DFT results

| Crystal | Symmetry | Case | Method | Remark | Result |
|---|---|---|---|---|---|
| diamond cubic Si | Fd-3m | Zn on Si's site next to interstitial Cu, charge 0, spin 1/2, about Cs symmetry, nucleus: Si with 3 Si at 2.34 to 2.36 Å, 1 Cu at 2.53 Å and 1 Zn at 2.55 Å, with the most spin, mean of 2 alike | PBEsol on HSE06 geometries | - | net spin within the atom's Voronoi cell 0.107 electrons |
| beta-silicon nitride | - | nearest-neighbor C_{Si}–H_{i} pair, charge 0, spin 1/2, about Cs symmetry, nucleus: Si with 4 N at 1.73 Å, 4.87 Å from the atom with the most spin, mean of 2 alike | PBEsol on HSE06 geometries | this charge is never the stable one | net spin within the atom's Voronoi cell 0.001 electrons |
| 4H-SiC | P63mc | Mg on Si's site, 4H polytype, charge +1, spin 3/2, on the quasi-cubic site of Si, about C3v symmetry, nucleus: Si with 4 C at 1.86 to 1.88 Å, 1.86 Å from the atom with the most spin, mean of 6 alike | r2SCAN on HSE06 geometries | - | net spin within the atom's Voronoi cell 0.002 electrons |
| α-quartz silica | P3221, No. 154 | point defect C_{i}, charge -1, spin 1/2, about C1 symmetry, nucleus: Si with 5 O at 1.64 to 1.84 Å, 3.01 Å from the atom with the most spin | r2SCAN on HSE06 geometries | - | net spin within the atom's Voronoi cell 0.014 electrons |
| monoclinic hafnium oxide | P21/c, No. 14 | nearest-neighbor Va_{Hf}–Va_{O} pair, charge -3, spin 1/2, on the O site with 3 Hf at a mean 2.08 Å, about C1 symmetry, nucleus: Hf with 6 O at 2.04 to 2.24 Å, 3.38 Å from the atom with the most spin | DFT-HSE06 | - | net spin within the atom's Voronoi cell 0.280 electrons; spin-up minus spin-down s occupation in the atom's PAW sphere 0.005 electrons; p-orbital spin population in the atom's PAW sphere 0.007 electrons; d-orbital spin population in the atom's PAW sphere 0.135 electrons |